First-principles data

ThAgAsO (P4/nmm, tetragonal)
functional: HSE06
calculated band gap E$_g$: 0.45 eV

NbSn2S6 (C2/m), sheet, 2 layers
functional: HISS
calculated band gap E$_g$: 0.00 eV

Mn2AlZn (P4/mmm)
functional: HSE06
calculated band gap E$_g$: 0.00 eV

K3RbNa2Ir2Br12 (Cm)
functional: r2SCAN
calculated band gap E$_g$: 2.09 eV